freestanding Hf0.5Zr0.5O2 membrane with (111) faces and 5 cation layers, derived from the polar oIII polymorph (Pca2_1), polar axis c, Hf and Zr in alternate planes, with 2 × (F⁻ added on the positive face and O replaced by F on the negative face) per 45 Å² cell | r2SCAN+rVV10 (remark: not checked against measurements; it may have no barrier to the lower form; only metastable) | effective coordination number in cation layer 1, counted from the positively polarized surface: 6.0 | effective coordination number in cation layer 2, counted from the positively polarized surface: 6.8 | effective coordination number in cation layer 3, counted from the positively polarized surface: 6.9 | effective coordination number in cation layer 4, counted from the positively polarized surface: 6.5 | effective coordination number in cation layer 5, counted from the positively polarized surface: 5.9